We ran LDA on a (110)-oriented surface of cubic Cs₂NaTiCl₆ (Fm3̄m) (7.3 Å slab) and found that its work function is 3.81 eV.